Simulation summary

| Compound | Symmetry | System | Theory | Remark | Result | experiment |
|---|---|---|---|---|---|---|
| SnCd3Si2O8 | #12 | - | SevenNet-l3i5 (machine-learned potential) | - | incompressibility 54 GPa | - |
| MnPb4Se2Te3 | #107 | +1.2% biaxial strain in the (001) plane | MACE-MPA-0 (machine-learned potential) | not the ground state | strain energy per atom 2.698 meV per atom; average of the two in-plane principal stresses (tension taken as positive) 1.114 GPa | - |
| B3P2As | #25 | at 16 GPa | DFT (PBEsol) | doubtful | ε_∞ (isotropic average) 9.522; polarization-averaged long-wavelength refractive index 3.086 | - |
| Nb2SbO7F | #65 | - | SevenNet-l3i5 (machine-learned potential) | - | volume per atom 13 Å³ per atom | - |
| greenockite (cadmium sulfide) | - | - | rSCAN | - | average electron effective mass 0.14 m0 | electron mass 0.2 m_e (0 K) |
| TaWMo2C4 | P3m1 | at 4.5 GPa | r2SCAN meta-GGA | - | volume per atom 11 Å³ per atom | - |
| intermetallic MnRhNiAl | #47 | - | DFT (PBEsol) | - | density of states N(E) averaged over approximately E_F ± 0.2 eV 0.389 states/eV per atom; average Fermi velocity 4.548 10⁵ m/s; spin polarisation near the Fermi level 9.83 %; maximum site-projected spin moment 3.476 μB; magnetocrystalline anisotropy energy (positive for an easy axis) -0.092 meV per atom; volumetric magnetocrystalline anisotropy K_mc (positive for easy axis, negative for easy plane) -1.168 MJ/m³ | - |
| Mn2CoS2O4 | Cm | +1.6% uniaxial strain along [010] | r2SCAN+rVV10 | - | lattice constant a 15.31 angstrom; lattice parameter b 2.933 angstrom; length of lattice vector c 5.209 angstrom; density 4.216 g/cm3; mean nearest-neighbour distance 1.976 angstrom; shortest Co–X distance (X in the first shell) 1.886 angstrom | - |
| intermetallic Ti5Zn2Al | #139 | - | r2SCAN meta-GGA | - | density of states N(E) averaged over approximately E_F ± 0.2 eV 0.986 states/eV per atom; G_Hill 59.35 GPa; E_Hill 152.5 GPa; C11 173.9 GPa; C12 79.86 GPa; C13 99.27 GPa | - |
| intermetallic NbRh2 | #194 | on the lattice of NbCo2 | DFT (PBEsol) | - | density of states N(E) averaged over approximately E_F ± 0.4 eV 0.974 states/eV per atom | - |
| KRuO3 | P21/c | +0.5% biaxial strain in the (001) plane | r2SCAN+D3(BJ)-ATM | - | magnetization M 0.2 Bohr magnetons per atom | - |
| magnesium tungsten manganese boride MgWMn2B4 | #47 | - | DFT (PBEsol) | - | frequency of the lowest Γ-point optical mode (negative values denote imaginary frequencies) 111.1 cm^-1 | - |
| intermetallic ScMn3Pd12 | #123 | - | DFT (PBEsol) | - | magnetization M 0.8 Bohr magnetons per atom | - |
| intermetallic Hf5Zn2Al | #139 | - | PET-MAD-S 1.6 (machine-learned potential) | - | G_Hill 47.36 GPa; E_Hill 123.8 GPa; C11 139.5 GPa; C12 85.27 GPa; C13 93.13 GPa; C33 141.6 GPa | - |
| fcc hafnium | - | - | r2SCAN meta-GGA | - | density of states N(E) averaged over approximately E_F ± 0.2 eV 1.345 states/eV per atom; average Fermi velocity 4.597 10⁵ m/s; total-energy difference E − E_R-3m 48.28 meV per atom | - |
| zirconium gold carbide Zr2Au2C | #166 | - | r2SCAN meta-GGA | - | incompressibility 141 GPa | - |